Relaxed structures from a DFT study of these cases:
- N on O's site with added H near the interface of amorphous Al2O3 on amorphous InGaZnO4
- N on O's site near the interface of amorphous Al2O3 on amorphous InGaZnO4

They can include metastable forms and reference structures, such as a clean host or a free molecule. Learned potentials proposed many of the starting structures, and made any amorphous part.

A periodic cell (Al52Ga20HIn20NO157Zn20, charge +3, net moment 1 μB), relaxed in HSE06:
271
Lattice="11 0 0 0 11 0 0 0 25.6374" pbc="T T T"
O 7.569 9.467 0.235
O 0.244 9.906 0.249
Ga 8.296 3.745 0.305
In 2.591 3.946 0.498
Zn 6.91 0.234 0.642
O 5.681 7.202 0.644
Zn 3.532 0.53 0.65
Ga 5.688 5.317 1.058
O 8.993 5.304 1.097
In 10.953 6.125 1.132
In 3.566 7.509 1.066
O 1.382 7.705 1.131
In 9.394 9.064 1.051
O 5.848 3.221 1.179
O 3.838 5.385 1.328
O 3.075 2.191 1.642
O 9.072 2.654 1.609
Zn 10.978 2.885 1.607
O 3.327 9.821 1.611
O 0.406 0.958 1.745
Zn 1.45 9.637 1.82
O 0.921 4.459 2.19
O 5.828 0.27 2.351
O 9.646 7.53 2.531
O 8.803 10.556 2.505
Ga 5.785 2.095 2.557
O 6.381 5.566 2.857
Zn 8.456 5.793 2.93
Ga 10.368 0.291 3.079
O 4.287 7.704 3.078
Ga 2.836 1.99 3.426
Zn 8.818 2.842 3.49
O 0.404 9.719 3.501
In 4.279 9.877 3.468
O 1.045 6.7 3.741
O 7.126 2.063 3.842
O 4.586 2.662 3.889
Zn 4.966 4.669 3.917
Ga 10.74 7.975 3.949
Ga 1.34 4.861 3.959
In 7.366 10.891 4.107
O 2.94 0.353 4.212
Zn 2.864 7.112 4.232
In 6.021 7.315 4.248
O 9.337 4.502 4.264
O 1.673 2.995 4.396
O 10.111 1.436 4.507
O 6.016 9.37 4.452
O 3.208 5.18 4.589
O 7.901 6.863 4.979
Zn 1.604 10.161 5.01
O 2.946 8.8 5.147
Ga 5.729 2.394 5.455
O 6.154 4.208 5.511
O 8.706 10.056 5.525
Zn 0.084 2.946 5.617
O 10.629 8.121 5.761
O 6.571 0.872 5.949
O 0.832 4.871 5.892
In 8.273 4.976 5.93
O 5.104 6.828 6.129
In 2.761 3.977 6.316
In 9.766 0.508 6.474
In 8.631 8.189 6.514
O 4.157 2.332 6.626
Zn 0.261 6.513 6.682
O 0.853 10.725 6.739
In 3.861 8.24 6.904
Zn 2.721 0.89 7.055
O 9.727 2.579 7.057
O 1.507 2.512 7.199
Zn 5.691 5.316 7.221
O 4.182 10.329 7.312
O 9.373 6.28 7.356
O 1.718 7.629 7.632
In 6.384 10.736 7.611
O 7.424 4.39 7.76
O 7.058 8.753 7.79
Ga 0.837 9.262 7.878
O 3.994 4.522 8.018
O 8.419 0.403 8.145
In 8.04 2.521 8.505
Ga 4.404 2.573 8.54
O 6.061 1.784 8.708
In 0.158 2.996 8.727
O 10.17 9.106 8.67
Zn 8.532 5.495 8.992
O 4.157 8.198 9.034
O 3.307 1.081 9.115
Ga 3.889 10.136 9.171
O 5.953 5.993 9.375
O 1.99 9.688 9.374
O 10.946 1.119 9.57
Zn 2.233 7.534 9.586
In 6.29 8.026 9.58
O 9.381 3.775 9.672
Ga 4.369 5.209 9.757
O 5.684 10.196 9.834
O 1.515 3.967 9.996
In 9.37 10.915 9.953
Zn 1.621 0.44 10.087
O 8.395 7.117 10.163
Ga 10.031 7.995 10.157
O 4.335 3.422 10.32
O 0.488 6.942 10.435
Zn 6.151 1.012 10.549
O 8.056 1.44 10.614
O 3.303 6.301 10.812
Ga 2.708 2.969 11.04
O 9.845 9.444 11.353
In 0.749 5.231 11.55
O 2.047 1.401 11.682
In 9.033 2.841 11.76
Ga 4.142 7.531 11.934
Zn 7.917 6.52 11.979
O 5.971 7.75 12.011
O 3.399 9.278 11.976
O 5.161 1.181 12.16
O 10.796 3.605 12.374
O 8.241 4.735 12.388
O 2.465 4.058 12.572
Zn 4.728 10.451 12.694
O 10.023 1.081 12.901
Ga 0.845 1.254 13.077
O 8.361 7.968 13.227
Ga 9.821 9.15 13.201
H 2.065 3.442 13.255
Ga 2.17 9.132 13.383
Ga 5.81 2.163 13.528
N 5.135 3.958 13.467
O 3.4 7.093 13.524
O 0.522 8.288 13.475
O 0.44 5.645 13.639
O 7.624 2.462 13.67
Zn 3.619 5.164 13.68
Ga 6.663 8.366 13.771
O 1.582 10.804 13.937
O 6.092 4.715 13.983
O 6.148 10.127 14.006
Al 7.938 4.284 14.067
Al 0.029 4.015 14.176
O 1.154 2.614 14.266
Al 0.559 6.986 14.722
O 9.555 10.039 14.755
In 9.227 1.175 14.857
O 9.439 3.694 14.904
O 3.135 9.189 15.011
O 7.731 5.752 15.087
O 5.27 1.514 15.226
O 5.761 7.593 15.229
Al 3.668 7.5 15.422
O 4.136 5.737 15.573
Al 6.119 10.975 15.598
Al 5.938 5.713 15.684
O 1.972 6.766 15.693
Al 2.048 10.46 15.71
O 3.087 3.478 15.828
O 10.238 7.306 15.8
O 0.673 4.298 16.04
Al 1.438 2.554 16.096
O 7.721 0.451 16.155
Al 2.448 5.095 16.221
Al 9.89 9.053 16.247
O 2.332 1.06 16.284
Al 8.67 6.604 16.302
O 10.6 1.904 16.436
Al 4.615 2.79 16.384
O 8.201 8.368 16.44
O 0.584 9.683 16.377
O 5.88 4.069 16.581
O 5.521 9.778 16.738
Al 9.832 3.56 16.752
Al 6.522 8.252 16.936
O 8.126 2.814 17.307
O 8.979 5.124 17.262
O 6.738 6.398 17.324
O 3.938 7.717 17.326
Al 7.301 4.338 17.614
O 2.794 10.201 17.627
Al 7.878 1.156 17.79
O 4.361 1.986 17.905
O 2.494 5.254 17.95
Al 4.249 9.347 17.894
Al 2.687 1.106 18.141
O 1.576 2.617 18.05
Al 1.058 9.61 18.087
Al 2.759 6.915 18.422
O 10.193 9.12 18.441
O 10.366 3.508 18.537
O 6.484 0.517 18.647
O 1.394 7.982 18.599
O 9.353 0.786 18.687
Al 10.924 1.786 18.66
Al 1.15 4.313 18.736
O 6.655 8.492 18.713
O 0.925 0.225 18.817
O 0.115 5.763 18.912
Al 9.449 5.074 19.218
Al 7.183 6.788 19.158
O 7.44 4.78 19.322
O 8.935 6.881 19.259
Al 10.706 7.456 19.267
Al 5.15 1.533 19.478
Al 9.486 10.29 19.62
O 4.538 9.374 19.665
O 3.391 0.913 19.848
Al 6.373 9.97 19.831
O 3.478 6.748 20.006
O 0.472 1.921 20.437
O 1.877 4.249 20.401
O 5.955 6.407 20.382
O 6.006 2.823 20.456
O 8.009 10.149 20.483
Al 0.974 0.205 20.721
Al 6.15 4.639 20.819
Al 4.852 7.778 20.794
O 2.081 9.79 20.846
O 5.59 0.378 20.889
O 9.747 4.752 20.939
O 0.1 7.509 20.993
O 10.454 10.358 21.046
Al 3.765 10.511 20.953
Al 2.95 5.485 21.116
Al 1.282 2.995 21.515
O 6.204 8.815 21.46
O 4.377 4.573 21.665
Al 6.612 1.687 21.829
Al 0.039 5.812 21.811
Al 1.662 8.197 21.784
O 3.602 8.268 22.029
Al 7.606 9.637 22.135
O 1.8 6.303 22.169
O 8.274 2.361 22.253
O 7.189 4.862 22.32
Al 8.884 4.218 22.407
O 0.98 0.49 22.521
O 2.675 2.464 22.53
O 0.383 3.973 22.636
O 3.864 10.963 22.751
Al 4.141 3.359 22.933
Al 10.599 10.248 22.86
O 7.006 0.121 23.004
O 9.065 9.085 22.98
O 5.605 2.389 23.135
O 9.775 5.954 23.088
Al 2.449 0.849 23.311
O 0.765 8.88 23.275
O 5.036 6.479 23.596
Al 6.577 5.774 23.719
Al 4.141 7.939 23.652
Al 5.355 10.86 23.721
Al 9.273 7.473 23.763
Al 8.698 1.728 23.869
O 9.989 0.53 24.175
O 9.306 3.549 24.222
O 7.579 7.179 24.197
O 5.36 9.156 24.245
Al 0.094 3.915 24.337
O 4.067 3.479 24.696
O 2.822 8.063 24.78
O 2.121 0.504 24.96
Al 5.714 2.646 25.028
Al 1.033 8.404 25.011
O 6.688 4.627 25.115
O 5.192 0.814 25.227
O 7.497 1.96 25.177
O 1.009 5.11 25.224
O 10.268 7.66 25.224
Al 6.544 8.231 25.189
O 0.57 2.553 25.338
Al 0.419 0.731 25.496

A periodic cell (Al52Ga20HIn20NO157Zn20, charge +1, net moment 1 μB), relaxed in HSE06:
271
Lattice="11 0 0 0 11 0 0 0 25.6374" pbc="T T T"
O 7.566 9.467 0.209
O 0.251 9.906 0.226
Ga 8.299 3.76 0.301
In 2.58 3.948 0.487
O 5.687 7.2 0.644
Zn 6.923 0.235 0.656
Zn 3.536 0.544 0.662
In 9.393 9.07 1.033
Ga 5.677 5.313 1.06
O 8.976 5.327 1.092
In 3.564 7.516 1.058
O 1.378 7.711 1.119
O 5.827 3.225 1.165
In 10.947 6.132 1.156
O 3.826 5.395 1.289
O 3.049 2.205 1.638
O 9.075 2.679 1.604
Zn 10.983 2.883 1.608
O 3.319 9.819 1.589
O 0.385 0.953 1.72
Zn 1.44 9.645 1.82
O 0.91 4.464 2.19
O 5.807 0.287 2.329
O 8.776 10.581 2.447
O 9.632 7.545 2.517
Ga 5.784 2.113 2.557
O 6.356 5.566 2.854
Zn 8.425 5.809 2.938
Ga 10.34 0.294 3.059
O 4.257 7.7 3.07
Ga 2.822 2.017 3.433
Zn 8.826 2.868 3.499
O 0.379 9.728 3.487
In 4.234 9.875 3.47
O 1.02 6.702 3.714
O 7.135 2.072 3.814
O 4.577 2.669 3.875
Ga 10.718 7.982 3.949
Zn 4.957 4.679 3.956
Ga 1.322 4.861 3.973
In 7.335 10.905 4.084
O 2.888 0.354 4.155
Zn 2.839 7.11 4.244
O 9.286 4.543 4.27
In 5.98 7.324 4.266
O 1.631 2.997 4.386
O 5.987 9.382 4.416
O 10.094 1.458 4.466
O 3.18 5.179 4.572
O 7.863 6.888 4.976
Zn 1.571 10.19 5.028
O 2.914 8.821 5.118
O 8.71 10.05 5.437
Ga 5.686 2.411 5.482
O 6.127 4.221 5.526
Zn 0.109 2.951 5.678
O 10.593 8.112 5.75
O 6.553 0.881 5.917
O 0.829 4.896 5.901
In 8.206 4.998 5.945
O 5.031 6.839 6.111
In 9.718 0.527 6.413
In 2.765 4.031 6.376
In 8.604 8.214 6.516
O 4.128 2.328 6.589
Zn 0.227 6.525 6.713
O 0.765 10.735 6.727
In 3.821 8.281 6.905
Zn 2.731 0.938 7.091
O 9.734 2.572 7.055
O 1.479 2.525 7.216
Zn 5.597 5.37 7.342
O 4.113 10.384 7.277
O 9.337 6.3 7.364
O 1.688 7.678 7.613
In 6.324 10.806 7.621
O 7.404 4.394 7.774
O 7.032 8.816 7.759
Ga 0.788 9.289 7.895
O 3.957 4.489 8.026
O 8.416 0.402 8.09
In 8.061 2.524 8.499
Ga 4.394 2.698 8.555
O 6.059 1.855 8.66
O 10.114 9.051 8.675
In 0.193 3.012 8.804
Zn 8.504 5.484 9.009
O 4.138 8.31 8.999
O 3.306 1.152 9.111
O 5.894 6.106 9.238
Ga 3.838 10.21 9.168
O 1.925 9.785 9.34
Zn 2.223 7.582 9.573
In 6.246 8.134 9.566
O 9.373 3.741 9.67
O 5.668 10.323 9.745
O 10.871 1.191 9.801
In 9.357 10.81 9.872
Zn 1.625 0.526 10.142
O 1.565 3.87 10.089
O 8.291 7.055 10.206
Ga 9.96 7.881 10.178
Ga 4.657 5.286 10.309
O 4.479 3.428 10.366
O 0.46 6.905 10.402
Zn 6.124 1.149 10.523
O 8.074 1.351 10.579
O 3.195 6.419 10.765
Ga 2.848 3.024 11.191
O 9.749 9.356 11.324
In 1.17 5.343 11.63
O 2.206 1.405 11.724
In 9.333 2.502 11.699
Zn 7.39 6.453 11.942
O 3.408 9.32 11.87
O 5.424 5.883 11.982
Ga 4.232 7.484 11.992
O 5.923 8.421 11.992
O 5.296 1.153 12.221
O 10.645 3.893 12.346
O 8.238 4.737 12.439
H 9.224 4.789 12.361
Zn 5.008 10.284 12.441
O 2.778 4.255 12.525
O 10.252 0.982 12.861
Ga 1.069 1.208 13.134
Ga 9.823 8.971 13.136
O 8.326 7.789 13.235
Ga 2.332 9.079 13.373
Zn 4.269 4.89 13.481
O 3.297 7.312 13.542
O 0.571 8.293 13.457
Ga 6.006 2.034 13.623
O 7.902 2.218 13.654
O 0.635 5.637 13.681
Ga 6.729 8.457 13.818
N 5.904 3.901 13.899
O 1.647 10.726 13.979
Al 0.079 4.039 14.136
Al 7.844 4.095 14.1
O 6.273 10.198 14.088
O 1.036 2.567 14.308
Al 0.674 7.006 14.695
O 9.516 9.936 14.653
In 9.35 1.057 14.823
O 9.458 3.831 14.899
O 7.54 5.618 15.06
O 3.188 9.212 15.13
O 5.777 7.604 15.242
O 5.377 1.485 15.333
O 4.149 5.711 15.404
Al 3.677 7.499 15.367
O 10.238 7.25 15.664
Al 2.042 10.419 15.727
Al 6.204 10.95 15.683
O 3.101 3.422 15.837
Al 5.876 5.717 15.794
O 2.002 6.791 15.786
Al 1.435 2.54 16.082
O 0.696 4.28 16.079
Al 2.479 5.065 16.121
Al 8.677 6.515 16.112
Al 9.873 8.982 16.127
O 7.838 0.364 16.217
O 2.288 1.024 16.312
O 10.565 1.89 16.45
Al 4.619 2.755 16.399
O 8.212 8.262 16.401
O 0.524 9.665 16.388
Al 9.836 3.575 16.708
O 5.819 4.079 16.66
O 5.562 9.761 16.803
Al 6.531 8.217 16.954
O 8.96 5.151 17.23
O 8.107 2.826 17.271
O 3.993 7.67 17.322
O 6.675 6.372 17.371
Al 7.298 4.347 17.614
O 2.76 10.172 17.669
Al 7.918 1.169 17.791
O 4.336 1.95 17.921
O 2.536 5.218 17.886
Al 4.222 9.318 17.86
Al 2.663 1.08 18.149
O 1.561 2.595 18.064
Al 1.013 9.59 18.1
Al 2.753 6.886 18.354
O 10.35 3.515 18.514
O 10.199 9.1 18.531
O 1.396 7.96 18.589
O 6.508 0.539 18.65
O 9.355 0.812 18.744
Al 10.919 1.795 18.662
Al 1.168 4.315 18.665
O 6.731 8.485 18.728
O 0.904 0.214 18.834
O 0.129 5.756 18.898
Al 9.468 5.059 19.217
Al 7.21 6.776 19.166
O 7.46 4.754 19.331
O 8.951 6.845 19.331
Al 10.708 7.444 19.281
Al 5.144 1.518 19.473
O 4.557 9.359 19.639
Al 9.491 10.3 19.647
Al 6.388 9.967 19.805
O 3.372 0.897 19.869
O 3.477 6.743 19.961
O 1.883 4.252 20.362
O 5.959 6.394 20.372
O 0.468 1.92 20.451
O 5.997 2.811 20.458
O 8.007 10.171 20.502
Al 0.979 0.202 20.726
Al 6.155 4.628 20.802
Al 4.854 7.771 20.752
O 5.585 0.362 20.88
O 9.773 4.715 20.942
O 2.079 9.774 20.851
Al 3.768 10.487 20.944
O 0.112 7.487 21.005
Al 2.957 5.484 21.074
O 10.454 10.366 21.073
Al 1.302 3.008 21.488
O 6.206 8.799 21.453
O 4.38 4.573 21.647
Al 6.605 1.671 21.821
Al 0.06 5.79 21.811
Al 1.668 8.182 21.774
O 3.615 8.252 22.008
Al 7.598 9.628 22.134
O 8.267 2.352 22.25
O 1.826 6.291 22.158
O 7.19 4.857 22.31
Al 8.878 4.208 22.395
O 0.992 0.474 22.533
O 2.688 2.456 22.506
O 0.433 3.985 22.638
O 3.868 10.947 22.749
Al 4.144 3.362 22.917
Al 10.605 10.242 22.867
O 6.995 0.112 23.004
O 9.061 9.08 22.983
O 5.608 2.393 23.128
O 9.783 5.944 23.081
Al 2.463 0.851 23.304
O 0.765 8.863 23.271
O 5.035 6.461 23.605
Al 4.143 7.922 23.634
Al 6.579 5.764 23.712
Al 5.352 10.845 23.725
Al 9.277 7.465 23.754
Al 8.697 1.729 23.867
O 9.987 0.532 24.172
O 9.31 3.549 24.204
O 7.581 7.169 24.186
O 5.357 9.139 24.237
Al 0.097 3.927 24.329
O 4.059 3.475 24.68
O 2.823 8.053 24.763
O 2.133 0.523 24.958
Al 5.71 2.643 25.019
Al 1.034 8.395 25.006
O 6.692 4.623 25.107
O 5.191 0.812 25.22
O 7.498 1.962 25.174
O 0.995 5.123 25.229
O 10.264 7.657 25.219
Al 6.545 8.22 25.181
O 0.571 2.562 25.328
Al 0.426 0.736 25.485

A periodic cell (Al52Ga20In20O158Zn20), relaxed in r2SCAN:
270
Lattice="11 0 0 0 11 0 0 0 25.6374" pbc="T T T"
O 7.557 9.489 0.2
O 0.283 9.9 0.22
Ga 8.268 3.734 0.309
In 2.546 3.873 0.544
Zn 6.928 0.271 0.625
O 5.656 7.177 0.648
Zn 3.541 0.519 0.676
In 9.398 9.069 1.028
Ga 5.673 5.276 1.057
In 3.523 7.446 1.095
O 1.364 7.693 1.126
O 5.836 3.195 1.152
O 8.971 5.264 1.151
In 10.951 6.101 1.201
O 3.82 5.325 1.33
O 9.034 2.585 1.571
O 3.314 9.812 1.607
O 0.401 0.937 1.748
O 3.048 2.12 1.73
Zn 10.939 2.856 1.663
Zn 1.437 9.591 1.85
O 0.943 4.395 2.225
O 5.841 0.311 2.292
O 9.669 7.514 2.478
O 8.838 10.524 2.496
Ga 5.72 2.116 2.576
O 6.358 5.485 2.828
Zn 8.428 5.82 2.98
Ga 10.402 0.247 3.116
O 4.163 7.627 3.119
Zn 8.757 2.807 3.44
Ga 2.787 1.976 3.544
In 4.277 9.784 3.458
O 0.453 9.688 3.557
O 1.027 6.658 3.721
O 7.072 2.09 3.922
O 4.528 2.703 3.884
Zn 4.862 4.703 3.91
Ga 1.367 4.822 4.028
Ga 10.71 7.923 3.951
In 7.336 10.883 4.031
O 6.121 9.246 4.14
O 9.377 4.374 4.345
In 5.989 7.218 4.262
O 3.013 0.308 4.398
Zn 2.796 7.128 4.401
O 10.003 1.399 4.488
O 1.579 2.934 4.519
O 3.157 5.19 4.663
O 7.984 6.812 4.807
Zn 1.579 9.992 5.21
Ga 5.736 2.488 5.449
Zn 10.74 3.176 5.426
O 3.036 8.749 5.385
O 6.085 4.31 5.487
O 5.887 0.625 5.667
O 10.537 8.083 5.738
O 8.401 10.173 5.721
In 8.167 4.989 5.943
O 0.768 4.868 5.971
Zn 3.913 0.377 6.191
O 5.395 6.992 6.255
In 9.877 0.482 6.499
In 8.557 8.161 6.507
O 4.174 2.441 6.593
In 2.679 4.075 6.573
Zn 0.156 6.515 6.8
O 0.724 10.567 6.803
O 9.969 2.587 7.123
In 3.774 7.85 7.244
Zn 5.574 5.375 7.372
O 9.238 6.27 7.388
In 6.567 10.695 7.441
O 4.383 10.05 7.565
O 7.325 4.284 7.73
O 3.587 5.551 7.823
O 1.608 7.527 7.804
O 7.181 8.788 7.952
O 8.483 0.488 8.104
O 2.151 2.652 8.074
Ga 0.891 9.238 8.124
O 6.006 1.622 8.454
Ga 4.054 2.24 8.499
In 8.034 2.524 8.546
In 0.213 3.139 8.818
O 10.147 9.16 8.786
Zn 8.313 5.518 9.046
O 6.16 5.999 9.3
Zn 2.226 6.127 9.278
O 1.999 9.899 9.398
O 4.197 8.085 9.544
Ga 3.899 9.997 9.453
O 3.712 0.879 9.723
O 10.896 1.326 9.829
O 9.264 3.846 9.769
O 1.099 4.691 9.801
In 6.436 8.089 9.754
Zn 1.698 0.714 9.938
O 4.326 3.366 10.006
In 9.399 10.943 9.957
Zn 6.121 1.029 10.326
O 8.402 7.137 10.282
Ga 10.033 8.057 10.28
O 5.745 10.101 10.297
Ga 5.114 4.983 10.396
O 8 1.448 10.573
O 0.483 7.123 10.725
O 3.691 5.896 11.149
O 9.711 9.511 11.446
Ga 3.683 2.386 11.497
In 0.072 5.28 11.518
O 2.074 1.611 11.64
Ga 4.044 7.685 11.57
In 9.047 2.793 11.744
O 6.355 4.279 11.651
O 3.408 9.462 11.842
O 5.92 7.857 12.008
O 5.187 1.322 12.064
Zn 7.839 6.508 12.058
Zn 5.108 10.366 12.25
O 10.98 3.362 12.365
O 9.006 4.995 12.475
O 9.921 1.078 12.916
Ga 0.795 1.446 12.917
O 6.439 5.126 12.879
O 4.111 3.469 13.018
Zn 3.847 5.355 13.208
Ga 2.206 9.189 13.225
Ga 9.813 9.15 13.242
Ga 5.674 2.504 13.428
O 3.381 7.306 13.366
O 8.351 7.931 13.368
O 0.533 8.312 13.464
O 7.492 2.731 13.566
O 0.683 5.523 13.613
Ga 6.608 8.396 13.706
O 1.447 10.843 13.764
Al 8.036 4.42 13.877
O 6.185 10.189 13.9
Al 0.12 3.943 14.146
O 1.038 2.473 14.406
Al 0.635 6.958 14.601
O 9.572 10.02 14.825
In 9.347 1.14 14.904
O 9.469 3.742 14.872
O 7.517 5.669 15.041
O 3.086 9.284 14.96
O 5.294 1.642 15.131
Al 3.645 7.574 15.238
O 5.741 7.664 15.23
O 4.145 5.739 15.291
Al 6.104 0.063 15.454
Al 1.918 10.532 15.473
O 2.005 6.805 15.656
O 10.264 7.244 15.67
Al 5.839 5.815 15.794
O 3.072 3.463 15.878
O 7.701 0.509 16.095
Al 1.463 2.545 16.127
O 0.677 4.298 16.092
Al 2.477 5.109 16.094
Al 8.676 6.57 16.096
O 2.304 1.003 16.294
Al 4.607 2.799 16.348
Al 9.938 8.99 16.259
O 8.236 8.29 16.418
O 0.618 9.681 16.355
O 10.574 1.904 16.553
O 5.814 4.13 16.56
Al 9.834 3.607 16.707
O 5.552 9.863 16.671
Al 6.544 8.321 16.877
O 8.937 5.176 17.184
O 3.961 7.749 17.248
O 8.095 2.849 17.286
O 6.642 6.432 17.34
Al 7.278 4.37 17.562
Al 7.857 1.181 17.743
Al 4.291 9.377 17.834
O 2.843 10.241 17.789
O 4.376 1.975 17.873
O 2.528 5.287 17.857
Al 1.133 9.645 18.046
Al 2.7 1.091 18.132
O 1.584 2.611 18.061
Al 2.772 6.95 18.331
O 10.174 9.117 18.38
O 10.345 3.549 18.51
O 6.487 0.535 18.639
Al 10.889 1.803 18.602
Al 1.156 4.35 18.629
O 1.394 7.999 18.557
O 9.309 0.801 18.682
O 6.689 8.555 18.663
O 0.871 0.227 18.813
O 0.104 5.794 18.836
Al 7.182 6.832 19.114
Al 9.445 5.096 19.189
Al 10.707 7.477 19.222
O 7.442 4.797 19.283
O 8.93 6.896 19.29
Al 5.154 1.56 19.456
O 4.57 9.386 19.648
Al 9.488 10.295 19.583
Al 6.385 10.001 19.803
O 3.383 0.977 19.868
O 3.467 6.779 19.945
O 1.849 4.285 20.337
O 5.951 6.436 20.341
O 0.431 1.935 20.423
O 6.015 2.845 20.433
O 8.017 10.156 20.476
Al 0.959 0.221 20.696
Al 6.158 4.664 20.775
Al 4.842 7.803 20.759
O 2.09 9.807 20.826
O 5.591 0.399 20.871
O 9.762 4.755 20.911
Al 3.767 10.545 20.916
Al 2.941 5.506 21.049
O 0.115 7.518 20.953
O 10.452 10.345 21.026
Al 1.266 3.027 21.463
O 6.205 8.813 21.458
O 4.365 4.59 21.613
Al 6.601 1.701 21.819
Al 0.04 5.828 21.787
Al 1.672 8.208 21.755
O 3.6 8.245 22.019
O 1.804 6.302 22.142
Al 7.604 9.64 22.123
O 8.275 2.364 22.237
O 7.196 4.88 22.284
Al 8.892 4.229 22.384
O 0.983 0.486 22.507
O 2.664 2.485 22.484
O 0.386 3.982 22.633
O 3.861 10.965 22.727
Al 10.605 10.245 22.845
Al 4.118 3.398 22.913
O 6.98 0.117 22.992
O 9.063 9.087 22.973
O 5.599 2.443 23.106
O 9.761 5.969 23.054
Al 2.454 0.874 23.29
O 0.771 8.873 23.254
O 5.014 6.424 23.581
Al 4.125 7.89 23.646
Al 6.575 5.762 23.703
Al 5.337 10.817 23.717
Al 9.256 7.474 23.76
Al 8.713 1.74 23.858
O 9.996 0.533 24.166
O 9.306 3.559 24.21
O 7.561 7.173 24.202
O 5.336 9.117 24.239
Al 0.096 3.924 24.344
O 4.023 3.458 24.688
O 2.807 8.016 24.77
O 2.144 0.548 24.951
Al 5.689 2.635 25
Al 1.026 8.376 24.999
O 7.482 1.955 25.137
O 6.68 4.606 25.085
O 5.168 0.809 25.191
O 0.988 5.126 25.241
O 10.262 7.648 25.205
Al 6.527 8.226 25.214
O 0.565 2.561 25.362
Al 0.44 0.726 25.508
